DFT results

Crystal, Space group, Theory, Result
Ga3Ge, No. 139, r2SCAN, unscreened plasma energy of free electrons 11.29 eV; least unscreened plasma energy over polarisations 11.20 eV; lowest plasmon 14.28 eV; plasmonic quality −ε1/ε2 at 633 nm 1.4; sunlight absorbed by an opaque piece 11 %; daylight through a 10 nm film 7 %
Ni5Ge, No. 65, r2SCAN, unscreened plasma energy of free electrons 4.55 eV; least unscreened plasma energy over polarisations 4.28 eV; lowest plasmon 18.23 eV; plasmonic quality −ε1/ε2 at 633 nm 0.45; sunlight absorbed by an opaque piece 32 %; daylight through a 10 nm film 21 %
La2Pt4AgP3, No. 115, r2SCAN, unscreened plasma energy of free electrons 3.50 eV; least unscreened plasma energy over polarisations 2.51 eV; lowest plasmon 13.66 eV; sunlight absorbed by an opaque piece 51 %; daylight through a 10 nm film 29 %; width of hyperbolic range 0.00 eV
Nb3PdAu, No. 107, r2SCAN, unscreened plasma energy of free electrons 4.21 eV; least unscreened plasma energy over polarisations 3.22 eV; lowest plasmon 11.38 eV; sunlight absorbed by an opaque piece 39 %; daylight through a 10 nm film 15 %; width of hyperbolic range 0.00 eV
MgHf2Rh4Zn, No. 166, r2SCAN, unscreened plasma energy of free electrons 2.93 eV; lowest plasmon 13.77 eV; plasmonic quality −ε1/ε2 at 633 nm 0.53; sunlight absorbed by an opaque piece 42 %; daylight through a 10 nm film 44 %; width of hyperbolic range 0.00 eV
Pd5Ga3, Cmmm, r2SCAN, unscreened plasma energy of free electrons 4.73 eV; least unscreened plasma energy over polarisations 4.44 eV; lowest plasmon 14.37 eV; plasmonic quality −ε1/ε2 at 633 nm 0.11; sunlight absorbed by an opaque piece 39 %; daylight through a 10 nm film 21 %
Ti4SbAsN2, No. 187, r2SCAN, unscreened plasma energy of free electrons 3.96 eV; least unscreened plasma energy over polarisations 3.70 eV; lowest plasmon 17.14 eV; plasmonic quality −ε1/ε2 at 633 nm 0.01; sunlight absorbed by an opaque piece 42 %; daylight through a 10 nm film 25 %
SrAu4Si, Cmcm, r2SCAN, unscreened plasma energy of free electrons 3.78 eV; least unscreened plasma energy over polarisations 3.24 eV; plasmonic quality −ε1/ε2 at 633 nm 0.83; sunlight absorbed by an opaque piece 33 %; daylight through a 10 nm film 32 %; width of hyperbolic range 0.00 eV
Nb5In, No. 65, r2SCAN, unscreened plasma energy of free electrons 4.27 eV; least unscreened plasma energy over polarisations 3.78 eV; lowest plasmon 19.69 eV; plasmonic quality −ε1/ε2 at 633 nm 0.21; sunlight absorbed by an opaque piece 37 %; daylight through a 10 nm film 19 %
HfNb2Ru5B2, No. 65, r2SCAN, unscreened plasma energy of free electrons 2.43 eV; least unscreened plasma energy over polarisations 1.72 eV; lowest plasmon 22.88 eV; sunlight absorbed by an opaque piece 45 %; daylight through a 10 nm film 12 %; width of hyperbolic range 0.00 eV
Zr3Cu4Ge6, No. 139, r2SCAN, unscreened plasma energy of free electrons 3.62 eV; least unscreened plasma energy over polarisations 2.41 eV; lowest plasmon 17.45 eV; plasmonic quality −ε1/ε2 at 633 nm 0.07; sunlight absorbed by an opaque piece 41 %; daylight through a 10 nm film 21 %
LaMgZn11, No. 12, r2SCAN, unscreened plasma energy of free electrons 5.22 eV; least unscreened plasma energy over polarisations 4.56 eV; lowest plasmon 12.16 eV; plasmonic quality −ε1/ε2 at 633 nm 0.48; sunlight absorbed by an opaque piece 28 %; daylight through a 10 nm film 12 %
Y3Pd3Al8, No. 71, r2SCAN, unscreened plasma energy of free electrons 3.14 eV; least unscreened plasma energy over polarisations 2.74 eV; lowest plasmon 14.44 eV; plasmonic quality −ε1/ε2 at 633 nm 0.24; sunlight absorbed by an opaque piece 41 %; daylight through a 10 nm film 24 %
Ca3LaIr8, No. 156, r2SCAN, unscreened plasma energy of free electrons 3.71 eV; least unscreened plasma energy over polarisations 3.52 eV; lowest plasmon 19.82 eV; plasmonic quality −ε1/ε2 at 633 nm 0.17; sunlight absorbed by an opaque piece 37 %; daylight through a 10 nm film 17 %
Pd8SbTe2, No. 12, r2SCAN, unscreened plasma energy of free electrons 3.60 eV; least unscreened plasma energy over polarisations 2.93 eV; lowest plasmon 13.47 eV; plasmonic quality −ε1/ε2 at 633 nm 0.28; sunlight absorbed by an opaque piece 38 %; daylight through a 10 nm film 28 %
CaVMnP2, No. 119, r2SCAN, unscreened plasma energy of free electrons 2.27 eV; least unscreened plasma energy over polarisations 1.88 eV; lowest plasmon 6.39 eV; sunlight absorbed by an opaque piece 58 %; daylight through a 10 nm film 33 %; width of hyperbolic range 0.00 eV
Ca3AgIn3Sn2, P-62m, r2SCAN, unscreened plasma energy of free electrons 3.23 eV; least unscreened plasma energy over polarisations 3.05 eV; lowest plasmon 11.61 eV; plasmonic quality −ε1/ε2 at 633 nm 0.29; sunlight absorbed by an opaque piece 40 %; daylight through a 10 nm film 19 %
La3Pt2Sn4, C2/m, r2SCAN, unscreened plasma energy of free electrons 2.69 eV; least unscreened plasma energy over polarisations 2.12 eV; lowest plasmon 12.90 eV; sunlight absorbed by an opaque piece 48 %; daylight through a 10 nm film 27 %; width of hyperbolic range 0.00 eV
CaFe3Si2, P6/mmm, r2SCAN, unscreened plasma energy of free electrons 2.33 eV; least unscreened plasma energy over polarisations 2.19 eV; lowest plasmon 17.20 eV; plasmonic quality −ε1/ε2 at 633 nm 0.11; sunlight absorbed by an opaque piece 44 %; daylight through a 10 nm film 28 %
TmCuSi, P63/mmc, r2SCAN, unscreened plasma energy of free electrons 3.09 eV; least unscreened plasma energy over polarisations 2.35 eV; lowest plasmon 15.86 eV; plasmonic quality −ε1/ε2 at 633 nm 0.52; sunlight absorbed by an opaque piece 44 %; daylight through a 10 nm film 38 %
Mg2InGa, No. 225, r2SCAN, unscreened plasma energy of free electrons 8.05 eV; lowest plasmon 12.07 eV; plasmonic quality −ε1/ε2 at 633 nm 6.9; sunlight absorbed by an opaque piece 13 %; daylight through a 10 nm film 32 %; mean interband ε2 from 800 to 2500 nm 28
LiRhIn2, No. 225, r2SCAN, unscreened plasma energy of free electrons 7.14 eV; lowest plasmon 11.94 eV; plasmonic quality −ε1/ε2 at 633 nm 0.05; sunlight absorbed by an opaque piece 34 %; daylight through a 10 nm film 40 %; mean interband ε2 from 800 to 2500 nm 9.2
MgAgGa2, No. 123, r2SCAN, unscreened plasma energy of free electrons 9.59 eV; least unscreened plasma energy over polarisations 8.58 eV; lowest plasmon 13.37 eV; plasmonic quality −ε1/ε2 at 633 nm 0.97; sunlight absorbed by an opaque piece 18 %; daylight through a 10 nm film 16 %
Nb4Rh5Zn, No. 123, r2SCAN, unscreened plasma energy of free electrons 6.44 eV; least unscreened plasma energy over polarisations 5.76 eV; lowest plasmon 10.22 eV; plasmonic quality −ε1/ε2 at 633 nm 0.04; sunlight absorbed by an opaque piece 34 %; daylight through a 10 nm film 14 %
Mg2CuAu8, No. 71, r2SCAN, unscreened plasma energy of free electrons 6.34 eV; least unscreened plasma energy over polarisations 5.63 eV; plasmonic quality −ε1/ε2 at 633 nm 1.7; sunlight absorbed by an opaque piece 23 %; daylight through a 10 nm film 37 %; width of hyperbolic range 0.00 eV
Mg2HfPd3, No. 123, r2SCAN, unscreened plasma energy of free electrons 6.01 eV; least unscreened plasma energy over polarisations 5.82 eV; lowest plasmon 12.58 eV; plasmonic quality −ε1/ε2 at 633 nm 0.64; sunlight absorbed by an opaque piece 33 %; daylight through a 10 nm film 42 %
Zr3NiPt2ZnGa2, No. 38, r2SCAN, unscreened plasma energy of free electrons 3.29 eV; least unscreened plasma energy over polarisations 1.25 eV; lowest plasmon 14.61 eV; sunlight absorbed by an opaque piece 44 %; daylight through a 10 nm film 19 %; width of hyperbolic range 0.55 eV
SrPd6Ag6, No. 71, r2SCAN, unscreened plasma energy of free electrons 4.63 eV; least unscreened plasma energy over polarisations 4.27 eV; lowest plasmon 7.42 eV; plasmonic quality −ε1/ε2 at 633 nm 0.45; sunlight absorbed by an opaque piece 36 %; daylight through a 10 nm film 34 %
La2Pt5Zn5, Pmmm, r2SCAN, unscreened plasma energy of free electrons 4.69 eV; least unscreened plasma energy over polarisations 3.55 eV; lowest plasmon 11.87 eV; plasmonic quality −ε1/ε2 at 633 nm 0.58; sunlight absorbed by an opaque piece 35 %; daylight through a 10 nm film 37 %
SrLaBi, No. 139, r2SCAN+rVV10, unscreened plasma energy of free electrons 3.06 eV; least unscreened plasma energy over polarisations 0.73 eV; lowest plasmon 10.72 eV; sunlight absorbed by an opaque piece 58 %; daylight through a 10 nm film 39 %; width of hyperbolic range 0.36 eV
Ta2Co3Si, P63/mmc, r2SCAN, unscreened plasma energy of free electrons 2.94 eV; least unscreened plasma energy over polarisations 2.85 eV; lowest plasmon 21.75 eV; sunlight absorbed by an opaque piece 39 %; daylight through a 10 nm film 20 %; width of hyperbolic range 0.00 eV
YCu6Ga4, P-6m2, r2SCAN, unscreened plasma energy of free electrons 5.58 eV; least unscreened plasma energy over polarisations 5.19 eV; lowest plasmon 14.42 eV; plasmonic quality −ε1/ε2 at 633 nm 0.54; sunlight absorbed by an opaque piece 32 %; daylight through a 10 nm film 27 %